DFT results

DFT-r2SCAN predicts that As for Si in plane 4 (site 1, with 1 Ge and 3 Si as neighbours) at a contact of amorphous Ti0.50(Si,Ge)0.50 on Si0.5Ge0.5, sample 2 has an added volume ΔV from the dopant of 4.74 Å3, a residual ΔE after dopant removal of 0.00038 eV and a size of the volume change retained after the dopant is taken out of 0.18 Å3. DFT-r2SCAN gives Sb for Si in plane 5 (site 1, with 4 Si as neighbours) at a contact of amorphous Ti0.50Si0.50 on Si, sample 14 an added volume ΔV from the dopant of 9.07 Å3, a residual ΔE after dopant removal of -0.00015 eV and a size of the volume change retained after the dopant is taken out of 0.16 Å3. DFT-r2SCAN predicts that the P-on-Si defect in atomic layer 5 (site 8, next to 4 Si atoms) of the Si/amorphous Ti0.50Si0.50 junction, wide sample 1 has an added volume ΔV from the dopant of -3.51 Å3, a residual ΔE after dopant removal of 0.00041 eV and a size of the volume change retained after the dopant is taken out of 0.17 Å3.